DFT results

* MgIrGa (I4mm): RPA@r2SCAN (remark: doubtful: it includes the strain energy of another functional's geometry) energy of formation -0.4 eV per atom
* ScCoIr2B2 (Cccm), +2% biaxial strain in the (010) plane, other dimensions held: DFT (LDA) density of states within about 0.4 eV of the Fermi level 0.506 states/eV per atom